Relaxed structures from a DFT study of interstitial As at the 30° Shockley partial in Si (Fd-3m)

They can include metastable forms and reference structures, such as a clean host or a free molecule. Learned potentials proposed many of the starting structures, and made any amorphous part.

The defect in the perfect supercell (AsSi576, charge +3), relaxed in r2SCAN:
577
Lattice="20.0042 -18.8602 0 20.0042 18.8602 0 0 0 15.3993" pbc="T T T"
Si 20.005 -16.499 0.004
Si 22.228 -15.717 0.004
Si 15.559 -13.353 0.004
Si 22.222 -13.36 0.003
Si 17.782 -12.57 0.004
Si 24.445 -12.577 0.005
Si 11.114 -10.212 0.004
Si 17.779 -10.214 0.003
Si 24.439 -10.22 0.003
Si 13.337 -9.428 0.004
Si 20.001 -9.428 0.004
Si 26.662 -9.431 0.016
Si 13.335 -7.071 0.003
Si 19.999 -7.071 0.001
Si 26.65 -7.076 0.002
Si 8.893 -6.288 0.004
Si 15.557 -6.286 0.003
Si 22.22 -6.282 0.002
Si 8.892 -3.931 0.004
Si 15.558 -3.93 0.003
Si 22.221 -3.926 0.002
Si 28.886 -3.899 0.006
Si 35.58 -3.91 0.02
Si 4.45 -3.143 0.004
Si 11.114 -3.148 0.004
Si 17.779 -3.143 0.002
Si 24.441 -3.135 0.005
Si 31.106 -3.119 0.039
Si 4.446 -0.787 0.004
Si 11.114 -0.791 0.004
Si 17.782 -0.786 0.003
Si 24.446 -0.778 0.003
Si 31.12 -0.758 0.007
Si 37.792 -0.775 0.007
Si 0.007 0.005 0.005
Si 6.669 -0.005 0.004
Si 13.337 -0.01 0.003
Si 20.003 0.001 0.003
Si 26.667 0.009 0.004
Si 33.346 0.014 0.01
Si 13.342 2.346 0.008
Si 6.665 2.352 0.004
Si 20.007 2.358 0.004
Si 26.672 2.366 0.003
Si 33.343 2.371 0.005
Si 8.889 3.132 0.005
Si 15.562 3.135 0.003
Si 22.227 3.146 0.003
Si 28.894 3.151 0.005
Si 35.566 3.151 0.005
Si 8.885 5.489 0.009
Si 15.569 5.493 0.009
Si 22.231 5.502 0.004
Si 28.896 5.507 0.004
Si 11.109 6.265 0.008
Si 17.789 6.282 0.004
Si 24.452 6.289 0.004
Si 31.119 6.291 0.004
Si 11.13 8.623 0.036
Si 17.793 8.638 0.01
Si 24.454 8.646 0.004
Si 13.344 9.418 0.014
Si 20.014 9.431 0.004
Si 26.675 9.432 0.004
Si 20.015 11.787 0.009
Si 26.675 11.788 0.005
Si 15.6 12.596 0.011
Si 22.236 12.576 0.005
Si 22.232 14.933 0.006
Si 17.8 15.729 0.008
Si 28.859 -6.251 0.063
Si 13.399 11.773 0.102
Si 18.895 -15.713 1.929
Si 18.891 -13.356 1.928
Si 25.555 -13.365 1.929
Si 14.448 -12.569 1.929
Si 21.114 -12.572 1.928
Si 14.447 -10.213 1.929
Si 21.111 -10.216 1.927
Si 27.776 -10.226 1.933
Si 10.003 -9.428 1.929
Si 16.67 -9.428 1.928
Si 23.333 -9.429 1.929
Si 29.993 -9.434 1.939
Si 10.003 -7.072 1.929
Si 16.668 -7.072 1.927
Si 23.328 -7.073 1.925
Si 30.011 -7.08 1.939
Si 12.225 -6.287 1.928
Si 18.889 -6.284 1.926
Si 25.548 -6.279 1.931
Si 5.559 -3.93 1.929
Si 12.225 -3.931 1.928
Si 18.89 -3.928 1.927
Si 25.553 -3.922 1.927
Si 32.241 -3.909 1.944
Si 7.781 -3.146 1.929
Si 14.447 -3.146 1.928
Si 21.111 -3.14 1.927
Si 27.771 -3.127 1.936
Si 34.462 -3.126 1.939
Si 1.115 -0.783 1.93
Si 7.78 -0.789 1.929
Si 14.449 -0.79 1.929
Si 21.114 -0.783 1.927
Si 27.781 -0.771 1.929
Si 34.458 -0.77 1.934
Si 3.337 0 1.929
Si 10.002 -0.007 1.928
Si 16.67 -0.003 1.928
Si 23.334 0.005 1.928
Si 30.003 0.013 1.935
Si 36.682 0.009 1.932
Si 3.332 2.356 1.929
Si 10.002 2.35 1.929
Si 16.674 2.355 1.929
Si 23.339 2.362 1.928
Si 30.008 2.37 1.929
Si 36.676 2.366 1.93
Si 5.555 3.139 1.929
Si 12.225 3.133 1.928
Si 18.895 3.142 1.928
Si 25.56 3.148 1.928
Si 32.23 3.152 1.931
Si 12.231 5.491 1.933
Si 18.899 5.498 1.93
Si 25.563 5.505 1.929
Si 32.23 5.508 1.929
Si 7.773 6.278 1.931
Si 14.45 6.281 1.928
Si 21.12 6.287 1.929
Si 27.785 6.29 1.929
Si 14.464 8.64 1.942
Si 21.122 8.643 1.93
Si 27.786 8.647 1.929
Si 16.683 9.43 1.931
Si 23.343 9.432 1.929
Si 16.687 11.786 1.944
Si 23.343 11.788 1.931
Si 18.907 12.58 1.932
Si 25.565 12.574 1.93
Si 18.902 14.936 1.934
Si 21.124 15.721 1.931
Si 32.218 -6.262 1.959
Si 26.663 -7.075 3.848
Si 22.216 -6.282 3.848
Si 28.879 -6.274 3.842
Si 20.004 -16.5 3.854
Si 22.227 -15.717 3.853
Si 15.559 -13.354 3.854
Si 22.222 -13.36 3.853
Si 17.782 -12.57 3.853
Si 24.445 -12.576 3.852
Si 11.114 -10.213 3.854
Si 17.78 -10.214 3.853
Si 24.442 -10.22 3.852
Si 13.337 -9.428 3.853
Si 20.002 -9.428 3.852
Si 26.662 -9.431 3.853
Si 13.336 -7.072 3.853
Si 19.997 -7.072 3.85
Si 8.893 -6.287 3.854
Si 15.558 -6.287 3.852
Si 8.892 -3.93 3.853
Si 15.559 -3.931 3.852
Si 22.221 -3.926 3.851
Si 28.895 -3.918 3.85
Si 35.574 -3.921 3.859
Si 4.45 -3.143 3.854
Si 11.114 -3.146 3.853
Si 17.78 -3.143 3.852
Si 24.441 -3.135 3.85
Si 31.114 -3.127 3.86
Si 4.446 -0.787 3.854
Si 11.114 -0.789 3.853
Si 17.782 -0.786 3.852
Si 24.446 -0.779 3.852
Si 31.121 -0.771 3.856
Si 37.791 -0.779 3.855
Si 0.005 0.004 3.854
Si 6.669 -0.004 3.853
Si 13.336 -0.005 3.853
Si 20.003 0.001 3.852
Si 26.666 0.011 3.852
Si 33.343 0.012 3.856
Si 6.666 2.353 3.853
Si 13.339 2.353 3.852
Si 20.007 2.358 3.853
Si 26.672 2.367 3.853
Si 33.343 2.368 3.855
Si 8.889 3.135 3.852
Si 15.56 3.14 3.852
Si 22.228 3.146 3.853
Si 28.894 3.15 3.855
Si 35.566 3.15 3.854
Si 8.889 5.492 3.852
Si 15.567 5.497 3.852
Si 22.231 5.502 3.854
Si 28.896 5.507 3.854
Si 11.11 6.277 3.851
Si 17.787 6.285 3.854
Si 24.452 6.289 3.854
Si 31.119 6.291 3.854
Si 11.121 8.633 3.853
Si 17.793 8.641 3.855
Si 24.453 8.646 3.854
Si 13.338 9.43 3.856
Si 20.013 9.432 3.854
Si 26.675 9.431 3.854
Si 13.353 11.785 3.861
Si 20.012 11.788 3.857
Si 26.675 11.788 3.854
Si 15.569 12.584 3.858
Si 22.234 12.576 3.855
Si 22.232 14.932 3.855
Si 17.792 15.725 3.856
Si 30.017 -7.08 5.74
Si 18.895 -15.713 5.778
Si 18.89 -13.357 5.778
Si 25.554 -13.365 5.775
Si 14.448 -12.569 5.778
Si 21.113 -12.573 5.777
Si 14.447 -10.213 5.778
Si 21.11 -10.217 5.778
Si 27.777 -10.227 5.772
Si 10.003 -9.428 5.779
Si 16.67 -9.428 5.777
Si 23.332 -9.429 5.775
Si 29.994 -9.434 5.767
Si 10.003 -7.072 5.778
Si 16.668 -7.072 5.777
Si 23.321 -7.073 5.772
Si 12.225 -6.287 5.778
Si 18.89 -6.285 5.776
Si 25.537 -6.278 5.76
Si 32.227 -6.27 5.771
Si 5.559 -3.93 5.779
Si 12.225 -3.931 5.777
Si 18.89 -3.928 5.777
Si 25.551 -3.921 5.775
Si 32.238 -3.916 5.776
Si 7.781 -3.146 5.778
Si 14.448 -3.147 5.776
Si 21.111 -3.14 5.776
Si 27.769 -3.126 5.764
Si 34.459 -3.13 5.778
Si 1.114 -0.783 5.779
Si 7.78 -0.789 5.778
Si 14.45 -0.791 5.775
Si 21.114 -0.783 5.777
Si 27.781 -0.77 5.775
Si 34.457 -0.774 5.779
Si 3.337 0 5.778
Si 10.002 -0.006 5.777
Si 16.67 -0.002 5.777
Si 23.335 0.005 5.777
Si 30.004 0.012 5.778
Si 36.68 0.008 5.779
Si 3.332 2.356 5.778
Si 10.002 2.351 5.775
Si 16.674 2.356 5.776
Si 23.339 2.362 5.778
Si 30.008 2.368 5.779
Si 36.676 2.365 5.779
Si 5.555 3.138 5.777
Si 12.224 3.134 5.777
Si 18.895 3.142 5.778
Si 25.56 3.148 5.778
Si 32.23 3.151 5.779
Si 12.231 5.493 5.77
Si 18.899 5.499 5.777
Si 25.563 5.505 5.779
Si 32.23 5.508 5.779
Si 7.772 6.278 5.773
Si 14.452 6.28 5.776
Si 21.12 6.287 5.779
Si 27.785 6.29 5.779
Si 14.464 8.635 5.768
Si 21.121 8.644 5.779
Si 27.786 8.646 5.779
Si 16.681 9.432 5.778
Si 23.343 9.432 5.779
Si 16.682 11.787 5.777
Si 23.343 11.788 5.779
Si 18.903 12.579 5.78
Si 25.565 12.574 5.779
Si 18.901 14.935 5.779
Si 21.123 15.72 5.779
Si 28.818 -6.242 7.579
Si 20.004 -16.5 7.703
Si 22.227 -15.717 7.702
Si 15.559 -13.354 7.703
Si 22.22 -13.361 7.702
Si 17.781 -12.571 7.703
Si 24.443 -12.578 7.699
Si 11.114 -10.213 7.703
Si 17.778 -10.214 7.702
Si 24.436 -10.222 7.702
Si 13.337 -9.428 7.703
Si 20.001 -9.428 7.701
Si 26.66 -9.434 7.688
Si 13.336 -7.072 7.703
Si 19.998 -7.072 7.702
Si 26.626 -7.079 7.689
Si 8.893 -6.288 7.703
Si 15.558 -6.287 7.702
Si 22.219 -6.282 7.699
Si 8.892 -3.931 7.703
Si 15.558 -3.93 7.702
Si 22.221 -3.926 7.701
Si 28.888 -3.892 7.693
Si 35.574 -3.918 7.698
Si 4.45 -3.143 7.704
Si 11.114 -3.148 7.702
Si 17.78 -3.143 7.701
Si 24.441 -3.135 7.699
Si 31.114 -3.126 7.69
Si 4.446 -0.787 7.703
Si 11.114 -0.792 7.701
Si 17.782 -0.786 7.701
Si 24.446 -0.779 7.702
Si 31.119 -0.768 7.703
Si 37.79 -0.778 7.703
Si 0.005 0.004 7.703
Si 6.669 -0.005 7.702
Si 13.338 -0.012 7.7
Si 20.003 0.001 7.702
Si 26.667 0.009 7.7
Si 33.344 0.011 7.701
Si 13.343 2.344 7.694
Si 6.665 2.352 7.701
Si 20.007 2.358 7.702
Si 26.672 2.366 7.703
Si 33.342 2.368 7.704
Si 8.888 3.132 7.7
Si 15.562 3.135 7.702
Si 22.227 3.145 7.703
Si 28.895 3.149 7.704
Si 35.565 3.15 7.703
Si 8.885 5.49 7.694
Si 15.569 5.493 7.696
Si 22.231 5.502 7.703
Si 28.897 5.506 7.704
Si 11.107 6.268 7.695
Si 17.789 6.283 7.703
Si 24.452 6.289 7.704
Si 31.119 6.291 7.704
Si 11.142 8.628 7.668
Si 17.792 8.64 7.699
Si 24.453 8.646 7.704
Si 13.354 9.428 7.691
Si 20.013 9.431 7.705
Si 26.675 9.431 7.704
Si 13.361 11.781 7.674
Si 20.013 11.788 7.702
Si 26.674 11.788 7.704
Si 15.575 12.588 7.701
Si 22.234 12.576 7.705
Si 22.231 14.932 7.704
Si 17.793 15.726 7.703
Si 29.941 -7.01 9.514
Si 18.895 -15.714 9.628
Si 18.89 -13.357 9.628
Si 25.548 -13.365 9.626
Si 14.448 -12.569 9.628
Si 21.113 -12.573 9.627
Si 14.447 -10.213 9.628
Si 21.107 -10.217 9.627
Si 27.736 -10.231 9.633
Si 10.004 -9.428 9.628
Si 16.669 -9.428 9.627
Si 23.329 -9.429 9.625
Si 10.003 -7.072 9.628
Si 16.668 -7.072 9.627
Si 23.323 -7.073 9.626
Si 12.225 -6.287 9.628
Si 18.889 -6.284 9.626
Si 25.542 -6.274 9.618
Si 32.242 -6.24 9.576
Si 5.558 -3.93 9.628
Si 12.225 -3.931 9.627
Si 18.89 -3.928 9.626
Si 25.548 -3.919 9.626
Si 32.234 -3.882 9.623
Si 7.781 -3.147 9.628
Si 14.448 -3.147 9.627
Si 21.11 -3.14 9.626
Si 27.767 -3.127 9.618
Si 34.468 -3.128 9.621
Si 1.114 -0.783 9.628
Si 7.778 -0.791 9.627
Si 14.45 -0.79 9.626
Si 21.114 -0.783 9.627
Si 27.781 -0.769 9.627
Si 34.455 -0.769 9.627
Si 3.337 0 9.628
Si 10.002 -0.011 9.626
Si 16.671 -0.004 9.627
Si 23.334 0.005 9.627
Si 30.005 0.01 9.627
Si 36.682 0.008 9.628
Si 10 2.345 9.623
Si 3.331 2.357 9.627
Si 16.675 2.353 9.626
Si 23.339 2.362 9.628
Si 30.008 2.368 9.63
Si 36.675 2.365 9.628
Si 5.556 3.137 9.626
Si 12.228 3.111 9.621
Si 18.896 3.141 9.627
Si 25.56 3.148 9.628
Si 32.23 3.151 9.628
Si 12.244 5.467 9.595
Si 18.901 5.497 9.627
Si 25.563 5.505 9.628
Si 32.23 5.508 9.629
Si 7.773 6.269 9.619
Si 14.458 6.267 9.628
Si 21.121 6.287 9.628
Si 27.785 6.29 9.629
Si 14.474 8.627 9.6
Si 21.123 8.643 9.628
Si 27.786 8.647 9.629
Si 9.969 9.386 9.574
Si 16.691 9.429 9.631
Si 23.344 9.431 9.629
Si 16.689 11.784 9.615
Si 23.343 11.788 9.629
Si 18.91 12.58 9.629
Si 25.565 12.573 9.629
Si 18.901 14.937 9.626
Si 21.124 15.721 9.629
Si 31.05 -7.97 11.423
Si 28.839 -6.241 11.534
Si 35.577 -3.9 11.549
Si 31.114 -3.12 11.547
Si 11.108 6.127 11.542
Si 13.409 11.79 11.515
Si 20.004 -16.499 11.553
Si 22.227 -15.717 11.553
Si 15.559 -13.353 11.553
Si 22.22 -13.361 11.552
Si 17.782 -12.57 11.553
Si 24.443 -12.578 11.552
Si 11.114 -10.212 11.553
Si 17.778 -10.214 11.552
Si 24.427 -10.223 11.553
Si 13.337 -9.428 11.553
Si 20 -9.428 11.552
Si 26.648 -9.432 11.559
Si 13.336 -7.072 11.553
Si 19.998 -7.072 11.552
Si 26.63 -7.079 11.551
Si 8.893 -6.287 11.553
Si 15.558 -6.287 11.552
Si 22.218 -6.282 11.551
Si 8.892 -3.931 11.553
Si 15.558 -3.93 11.552
Si 22.219 -3.925 11.551
Si 28.887 -3.882 11.551
Si 4.449 -3.146 11.554
Si 11.114 -3.147 11.552
Si 17.78 -3.143 11.552
Si 24.439 -3.134 11.551
Si 4.444 -0.789 11.553
Si 11.114 -0.791 11.552
Si 17.782 -0.787 11.552
Si 24.445 -0.778 11.552
Si 31.122 -0.758 11.558
Si 37.792 -0.774 11.553
Si 0.008 0.005 11.554
Si 6.667 -0.011 11.553
Si 13.338 -0.01 11.552
Si 20.003 0.001 11.552
Si 26.666 0.009 11.552
Si 33.347 0.014 11.553
Si 6.657 2.344 11.552
Si 13.342 2.347 11.551
Si 20.007 2.357 11.552
Si 26.672 2.366 11.553
Si 33.342 2.371 11.554
Si 8.883 3.111 11.552
Si 15.563 3.133 11.552
Si 22.228 3.145 11.553
Si 28.894 3.151 11.554
Si 35.566 3.15 11.553
Si 8.854 5.467 11.551
Si 15.572 5.491 11.552
Si 22.231 5.502 11.553
Si 28.896 5.507 11.553
Si 17.792 6.281 11.553
Si 24.452 6.289 11.553
Si 31.119 6.291 11.553
Si 11.121 8.492 11.563
Si 17.797 8.637 11.553
Si 24.453 8.646 11.554
Si 13.383 9.378 11.557
Si 20.017 9.431 11.554
Si 26.675 9.432 11.554
Si 20.014 11.787 11.554
Si 26.675 11.788 11.554
Si 15.641 12.608 11.561
Si 22.236 12.575 11.554
Si 22.231 14.931 11.554
Si 17.802 15.73 11.554
Si 18.896 -15.713 13.478
Si 18.89 -13.356 13.478
Si 25.549 -13.366 13.478
Si 14.448 -12.569 13.478
Si 21.113 -12.573 13.478
Si 14.447 -10.212 13.478
Si 21.107 -10.216 13.478
Si 27.745 -10.234 13.48
Si 10.004 -9.428 13.478
Si 16.669 -9.428 13.478
Si 23.329 -9.429 13.48
Si 10.003 -7.072 13.478
Si 16.668 -7.071 13.477
Si 23.326 -7.073 13.475
Si 29.941 -7.071 13.511
Si 12.225 -6.287 13.477
Si 18.889 -6.285 13.477
Si 25.545 -6.273 13.483
As 32.267 -6.231 13.54
Si 5.558 -3.93 13.479
Si 12.225 -3.931 13.477
Si 18.89 -3.928 13.477
Si 25.548 -3.919 13.477
Si 32.243 -3.807 13.498
Si 7.781 -3.147 13.478
Si 14.447 -3.147 13.477
Si 21.111 -3.14 13.477
Si 27.766 -3.128 13.483
Si 34.493 -3.12 13.487
Si 1.114 -0.782 13.479
Si 7.778 -0.791 13.478
Si 14.45 -0.79 13.477
Si 21.114 -0.783 13.477
Si 27.781 -0.769 13.476
Si 34.457 -0.76 13.481
Si 3.338 -0.001 13.478
Si 10.002 -0.011 13.478
Si 16.671 -0.004 13.477
Si 23.334 0.005 13.477
Si 30.002 0.014 13.482
Si 36.686 0.01 13.48
Si 9.999 2.346 13.481
Si 3.331 2.356 13.478
Si 16.675 2.353 13.478
Si 23.339 2.362 13.478
Si 30.007 2.371 13.479
Si 36.676 2.367 13.479
Si 5.555 3.136 13.479
Si 12.227 3.115 13.479
Si 18.896 3.141 13.478
Si 25.56 3.148 13.478
Si 32.23 3.151 13.479
Si 12.241 5.473 13.5
Si 18.901 5.497 13.479
Si 25.563 5.505 13.478
Si 32.23 5.508 13.478
Si 7.773 6.267 13.484
Si 14.457 6.266 13.477
Si 21.121 6.287 13.478
Si 27.785 6.29 13.479
Si 14.475 8.624 13.508
Si 21.123 8.643 13.479
Si 27.786 8.647 13.478
Si 9.981 9.378 13.518
Si 16.693 9.427 13.477
Si 23.344 9.431 13.479
Si 16.698 11.781 13.494
Si 23.343 11.788 13.479
Si 18.916 12.581 13.481
Si 25.565 12.574 13.479
Si 18.902 14.937 13.482
Si 21.125 15.721 13.479
